Simulation summary

Calculations on the reaction PH3(g) → PH2* + H* (dissociative adsorption) at the two atoms of one dimer (bare Si and bare Si) on Br/Si(001)-(2×1), Br-covered everywhere but the reaction site (in-plane supercell area 2.36 nm²) with r2SCAN+rVV10 (remark: this method missed its lab check on barriers) yield a ΔE‡ (from the adsorbed state) of 0.65 eV, an E<sub>TS</sub> − E(separated reactants) of -0.81 eV and an activation energy of the reverse reaction of 1.68 eV.
With HSE06-D3(BJ)//r2SCAN+rVV10, we obtain for the reaction OH* + EtSH → SEt* + H2O (surface group's replacement) on alpha-cristobalite SiO<sub>2</sub> (101) surface, single silanol coverage 4.9 /nm² (in-plane supercell area 1.63 nm²) (remark: not checked against measurements) a ΔE‡ (from the adsorbed state) of 1.62 eV, an E<sub>TS</sub> − E(separated reactants) of 0.93 eV and a reverse barrier from the adsorbed products of 1.20 eV.